With r²SCAN, we obtain for Ca2Pd5P2 [P4/mmm] a formation enthalpy of -0.86 eV atom⁻¹.

With r²SCAN, we obtain for Mg2NiPd9 [P4/mmm] a total magnetic moment per atom of 0.18 μB/atom.